First-principles data

Na₄ZnMgSi₂Se₈ (space group Amm2, No. 38), at 1 gigapascals by HSE06 (remark: doubtful) => directional harmonic mean hole mass ⟨1/mh*⟩⁻¹ 0.997 m_0
Zr₅Se₄ (space group I4/m, No. 87) by PBEsol => N(E) within ~0.2 eV of EF 0.643 states/eV per atom
Lu3NbO7 (space group Pnma) by PBEsol => theoretical density 8.810 g cm⁻³, avg. NN distance rNN 2.061 Å, length of lattice vector a 7.235 Å, unit cell dimension b 10.30 Å, c 7.386 Å, mean radius of the first coordination shell around the lutetium site 2.287 Å
Ga₂InB₃As₆ (space group P3m1, No. 156) by MS-B86bl => calculated energy band gap 0.00 eV
Ga₂NiCuZr₈ (space group P422, No. 89) by PBEsol (remark: doubtful: the cell is unstable against strain in DFT) => elastic tensor component C11 163.8 GPa, elastic tensor component C12 108.8 GPa, elastic tensor component C13 93.43 GPa, elastic tensor component C33 147.9 GPa, elastic tensor component C44 31.87 GPa
cotunnite hafnia, -1% strain applied along the [010] axis by GW (G0W0 from HSE06) => absorption edge at α = 10 μm⁻¹ 6.890 eV, reflectance (589 nm) 14.05 %, real part of the complex refractive index at 589 nm 2.199, Im(ñ) at 589 nm 0.000, real part of the complex refractive index at 193 nm 2.739, Im(ñ) at 193 nm 0.042 [expt.: unstrained HfO2 (phase not stated): refractive index = 1.95 (infrared)]
W₃TaSe₈ (space group P6̄m2, No. 187), +1.6% (0001) biaxial strain by GFN1-xTB (tight binding) => V/N 19.2 Å³ per atom
PtCo₂FeN (space group P4/mmm, No. 123), +2% (001) biaxial strain by TPSS => N(E) within ~0.2 eV of EF 0.680 states/eV per atom, spin polarization near EF -68.92 %, largest atomic spin magnetic moment 2.542 μ_B
Hf5C4N (space group R-3m) by HSE06 => N(E) within ~0.2 eV of EF 0.118 states/eV per atom
C₆H₆N₂O₂ (space group Pna2₁, No. 33), at 2 gigapascals by PBEsol+D3 => effective mass of electrons 2.46 m_0
MgSi₂O₅ (space group Cmcm, No. 63), at the lattice parameters of MgTi₂O₅ by HSE06 => avg. NN distance rNN 1.884 Å, average distance from the Si site to its 6 nearest neighbors 1.921 Å
In₂B₂NAs₃ (space group Amm2, No. 38) by r2SCAN (remark: doubtful) => N(E) within ~0.2 eV of EF 0.359 states/eV per atom